C10H10Br6N2O2U (P-1) by r2SCAN+rVV10 => mean Bader charge (N) -1.34 e, mean Bader charge (H) 0.22 e, mean Bader charge (U) 2.77 e, mean Bader charge (C) 0.21 e, mean Bader charge (O) -0.94 e, mean Bader charge (Br) -0.42 e
RbZn3(CO3)4 (R32) by r2SCAN => nearest neighbours (C–O) 1.27 Å, nearest neighbours (Zn–O) 2.01 Å, nearest neighbours (Rb–O) 2.68 Å
TlGaTeO6 (P-31c) by r2SCAN => energy above hull 3 meV/atom, cohesive energy 4.00 eV/atom, density 7.64 g/cm³, formation energy with spin-orbit coupling -1.287 eV/atom
AgCrTiSe4 (Ima2) by r2SCAN => mean Bader charge (Ag) 0.37 e, mean Bader charge (Cr) 1.27 e, mean Bader charge (Ti) 1.75 e, mean Bader charge (Se) -0.85 e
La3Si4 (Cmcm) by r2SCAN => interband ε2 (3 eV) 14, interband ε2 (5 eV) 9.6
RhIr2Te6 (C2/m) by r2SCAN => calculated band gap with spin-orbit coupling 0.00 eV
CmAg5 (F-43m) by r2SCAN => states at the Fermi level 0.53 per eV per atom
Zr3MnIr2 (Cmmm) by r2SCAN => sizes of spin moments (with spin-orbit coupling, Mn) 3.36 μB, sizes of spin moments (with spin-orbit coupling, Ir) 0.24 μB, net spin moment (with spin-orbit coupling) 2.72 μB per formula unit
CaCeI4 (P2/m) by r2SCAN+rVV10 => energy of formation -1.64 eV per atom
K3SbS3 (P213) by r2SCAN+rVV10 => electron density of states mass 4.6 m_e, effective density of conduction states at 300 K 2.5e+20 per cm³, distance to the next conduction band 0.00 eV, hole mass 11 m_e, hole density of states mass 17 m_e, effective density of valence states at 300 K 1.8e+21 per cm³
NH4PO2F2 (Pnma) by r2SCAN+rVV10 => hole mass (along b) 7.7 m_e, hole mass (along c) 9.9 m_e
InGaCrF6 (C2) by HSE06 => sizes of the largest moments within atomic spheres (Cr) 3.16 μB